Calculated properties

Q: What does rev-vdW-DF2 give for Hf(cyclo[C(CH2)CHCHCHCH])(CH3O)(MeCp)(CH3) adsorbed on Hf/N-terminated HfN(100) (remark: this method missed its lab check; an adsorbate's ring lies on the surface, and has nearly left its metal)?
A: The formation energy (reference phases: Hf(s), CH4(g), H2O(g), H2(g)) is 8.27 eV.

Q: What does optB88-vdW//rev-vdW-DF2 give for NH2 adsorbed on the Ir(111) surface precovered with 6.8 × 10^14 CN/cm² (in-plane cell area 1.03 nm²) (remark: the same calculation in rev-vdW-DF2 missed its lab check on clean surfaces; the search may have missed a lower arrangement of the layer)?
A: The energy of formation from NH3(g) and H2(g) is -0.51 eV and the weakening of adsorption relative to the clean surface (positive if weaker) is -0.03 eV.

Q: What does HSE06 give for N_Si in the vicinity of the SiO2/Si(001) interface (8.9 Å into the Si from interface 1, at a site bonded to 4 Si, Fermi level at the VBM of Si, against N2 molecules and Si) (remark: one site in one model; not checked against measurements)?
A: The formation energy for a defect charge of +1 is 1.15 eV, the formation energy for a defect charge of 0 is 1.59 eV and the formation energy for a defect charge of -1 is 2.51 eV.

Task: estimate the r²SCAN+rVV10//rev-vdW-DF2 result for CH2CH2OH on Cp-precovered Rh(111) (1.9 Cp/nm²) (in-plane cell area 1.57 nm²) (remark: the same calculation in rev-vdW-DF2 missed its lab check on clean surfaces; the slab's lower magnetic state isn't used).
Answer: ΔE_f (vs. CH4(g), H2O(g), H2(g)) 1.54 eV